DFT results

Crystal  Symmetry  Case  Method  Calculated band gap [eV]
Cr₄Al  -  slab cut parallel to the (110) plane, about 9 Å thick ({310} on the underlying cubic axes), with Mo for the outermost Cr  HSE06  0.00
BaAlSiF (100)  P4/nmm  4.2 Å film  HSE06  1.07
TaVGe  Pnma  -  r2SCAN  0.00
BaSrTe₂ (110)  P4/mmm  10.2 Å film  HSE06  2.50
MgPbSnS₃ (112̄0)  P3m1  4.0 Å film  PBEsol  2.24
Al6PAs5  Cm  (010) surface, 6.0 Å film  LDA  0.30
TmS  Fm-3m  (001) surface, 5.5 Å film  r2SCAN  0.00
Sb₂SSeTe  C2/m  2D sheet, 3 layers  HSE06+D3(BJ)  0.40
LaAu2ZnGa2  P-3m1  (11-20) surface, 8.8 Å film  r2SCAN  0.00
SrPtAs  -  slab cut parallel to the (112̄0) plane, about 11 Å thick (on the ordered crystal's own axes), with Ca for the outermost Sr  HSE06  0.00
LuAu₄  I4/m  -  HISS  0.00
LaZnNiGe₂ (100)  I4̄m2  8.3 Å film  r2SCAN  0.00